DFT results

Within HISS, H_O (one H on an O site) in amorphous In-Ga-Zn oxide with In:Ga:Zn = 2:1:2 (remark: a learned potential made the glass; not checked against measurements; in r2SCAN it would probably ionise first at some sites) is found to have an inter-site standard deviation of the lowest single-step barrier, metal-bound H to hydroxyl, charge +1 of 0.39 eV.
SiCl$_3$F* dissociation to SiCl$_2$F* + Cl* on Si-terminated IrSi(011) (cell axes ordered b < a < c) was studied in RPBE//rev-vdW-DF2, where its apparent activation energy relative to the gas-phase reactant equals 1.35 eV.
Si dangling-bond defect of the N_2O≡Si type near the interface of Si$_2$N$_2$O on Si(001) (3.5 Å into the amorphous Si2N2O from interface 1, total charge 0, reaction: Si• + HF → Si-F + H) was studied in HISS (remark: one path at one site in one model; the released atom ends up bonded, not free; an end point may not be fully relaxed; not checked against measurements), where its energy change from the isolated neutral dangling bond and gaseous HF to the initial state equals 0.06 eV, its apparent activation energy relative to the separated neutral dangling bond and gas-phase HF equals 1.12 eV, its final-state energy on the reaction path, measured from the unreacted neutral dangling bond and isolated HF equals -0.45 eV and its reaction energy referenced to isolated reactants, with the products fully separated equals -0.80 eV.
Within transition-state theory on optB88-vdW//r²SCAN+rVV10, bis(ethylcyclopentadienyl)ruthenium adsorbed on a full inhibitor layer of 3-hexyne (bound by hexyne + H* → C6H11*; 3.0 per nm²), less one molecule per cell, on hydroxylated monoclinic ZrO2(-111), with 4.5 bridging OH per nm² (1.33 nm² cell) (remark: not checked against measurements; the reference layer relaxed to a lower form; with estimated vibrations) is found to have an Arrhenius activation energy of molecular desorption at 250 °C of 0.85 eV, a decadic logarithm of the molecular desorption rate constant in s⁻¹ at 150 °C of 8.1, a decadic logarithm of the molecular desorption rate constant in s⁻¹ at 250 °C of 10.0 and a decadic logarithm of the molecular desorption rate constant in s⁻¹ at 350 °C of 11.3.
One CH4 molecule in normal-density amorphous SiO$_2$ generated by bond switching (bottleneck geometry for a single cell: centre to nearest atom of the empty glass 2.23 Å, ring composition 7 Si and 7 O, shortest guest–glass separation H···O 1.95 Å) was studied in r²SCAN on r²SCAN+rVV10 geometries (remark: not checked against measurements; the glass is a bond-switching model), where its activation energy for permeation, from the gas phase to the top of the easiest path through the glass equals 1.61 eV and its migration barrier from the lowest-energy site to the highest saddle point on the most favorable path through the glass equals 1.55 eV.
Within RPBE//rev-vdW-DF2, the PF$_3$ adsorbate on the Al/Co-terminated CoAl(110) facet (remark: the same calculation in rev-vdW-DF2 missed its lab check) is found to have an E$_{ads}$ (negative if bound) of -1.34 eV and a formation energy relative to HF(g), PH$_3$(g) and H$_2$(g) of -2.36 eV.
the gas-phase reaction TiCl4 + C6H5OH → Ti(OC6H5)Cl3 + HCl (second reactant: a molecular model of a phenolic hydroxyl; surface modeled: an oxidised carbon mask, or a resist) was studied in PBE0-D3(BJ)//ωB97X-D3(BJ) (remark: not checked against measurements), where its H(TS) − H(separated reactants) at 298 K on the singlet (S = 0) surface equals 26.2 kJ/mol.
Within RPBE on rescaled r²SCAN geometries (VASP), Pt substituting for Al at the (111) coherent twin boundary in Al (No. 225) (remark: not checked against measurements) is found to have a segregation energy at the site closest to the fault plane (negative = bound) of 0.001 eV and a segregation energy at the lowest-energy site near the fault (negative = bound) of -0.028 eV.
Magnesium substituting for silicon in beta-N$_4$Si$_3$ was studied in r2SCAN (remark: this charge state isn't settled), where its net atomic charge of Mg from Bader analysis, defect charge state 0 equals 1.71 e.
AlMe3 adsorbed on GaAs(100)-(2×2), ending in As-S pairs (coverage 0.78 per nm², reacted: split into AlC2H6 (on As and S) and CH3 (on As), 1 Al-C bond opened) was studied in r²SCAN+rVV10 (remark: not checked against measurements; counts from the monomer, though the vapour can be largely dimers; other products may be lower), where its E$_{ads}$ for reactive adsorption from the gas phase (negative if exothermic) equals -1.63 eV.
Within TASK, oxygen vacancy (V_O) close to the interface between amorphous Al$_2$O$_3$ and amorphous InGaZnO$_4$ (site with 2 In and 2 Zn neighbors in amorphous InGaZnO$_4$, 5.1 Å away from interface 2) (remark: one site in one model; a metastable level in HSE06; not converged with the cell's size; the same calculation in HSE06 missed its lab check) is found to have an E$_t$ − E$_v$ (+1/0), a-InGaZnO$_4$ of 1.15 eV.
Within DD-PBE0 on HSE06 geometries, a missing oxygen atom in cassiterite (O$_2$Sn) (charge +1, spin 1/2, about C2v symmetry, nucleus: Sn with 5 O at 2.01 to 2.06 Å, with the most spin, mean of 2 alike) is found to have a spin-up minus spin-down electron count in the atom's Voronoi cell of 0.171 electrons.